According to r²SCAN, the Mn-N pair (Mn on Mo's site and interstitial N) in Mo (Im-3m) (108-site supercell, 2.16 Å apart, sharing 4 host neighbours, N beside 5 Mo) has a shortest N-Mo distance of 1.92 Å.